Formula	System	Method	Remark	Result
H/Si(100)-(2×1) with H-Si-Si-H dimers	etch step (*Si)2(*SiH)SiH + HCl(g) → (*Si)2SiHCl + *SiH2 (HCl breaking the Si-Si dimer bond; doped with P; P in place of a subsurface Si, two bonds from the site), 1.18 nm² cell	transition-state theory on HSE06-D3(BJ)//r2SCAN+rVV10	r2SCAN+rVV10 missed its lab check on barriers; a state is metallic, and so sensitive to the k-mesh; for very heavy doping, and the dopant's effect is uncertain by about 0.1 eV; its electronic state is in doubt	log10 of the rate of crossing the barrier in s⁻¹ (from the gas at 1 Torr, per free site, 25 °C) -14.9; log10 of the rate of crossing the barrier in s⁻¹ (from the gas at 1 Torr, per free site, 250 °C) -6.8; log10 of the rate of crossing the barrier in s⁻¹ (from the gas at 1 Torr, per free site, 600 °C) -2.3; log10 of the rate constant of crossing the barrier in s⁻¹ (from the adsorbed state, 25 °C) -8.8; log10 of the rate constant of crossing the barrier in s⁻¹ (from the adsorbed state, 250 °C) 0.3
α-cristobalite SiO2(101) with 4.9 single silanols per nm²	etch step (*O)2SiF2 + FNO(g) → (*O)SiF3 + *ONO (FNO breaking the Si-O back bond; once the site has reacted with 1 HF), 1.63 nm² cell	transition-state theory on HSE06-D3(BJ)//r2SCAN+rVV10	r2SCAN+rVV10 missed its lab check on barriers; a lower path may exist	log10 of the rate of crossing the barrier in s⁻¹ (from the gas at 1 Torr, per free site, 25 °C) -5.0; log10 of the rate of crossing the barrier in s⁻¹ (from the gas at 1 Torr, per free site, 250 °C) -2.3; log10 of the rate of crossing the barrier in s⁻¹ (from the gas at 1 Torr, per free site, 600 °C) -0.7; log10 of the rate constant of crossing the barrier in s⁻¹ (from the adsorbed state, 25 °C) -0.6; log10 of the rate constant of crossing the barrier in s⁻¹ (from the adsorbed state, 250 °C) 4.6; log10 of the rate constant of crossing the barrier in s⁻¹ (from the adsorbed state, 600 °C) 7.3